Calculated properties

At the DFT (LDA) level, a two-dimensional structure of MgGeBr6 (R3, no. 146) (1 layer) (remark: doubtful: it includes the strain energy of another functional's geometry) shows a formation enthalpy of -1.11 eV per atom.

At the WC level, a Nb dopant on a Ta site in hexagonal tantalum diboride (25% Nb) shows a density of states within about 0.4 eV of the Fermi energy of 0.324 states/eV per atom.

According to DFT (PBEsol), the orthorhombic nickel germanide (100) surface (10.8 Å film) has a calculated VBM–CBM gap of 0.00 eV.

At the PET-OMat-S (machine-learned potential) level, Pb4Te3Se (Pm-3m) shows a volume of 34.2 Å^3/atom.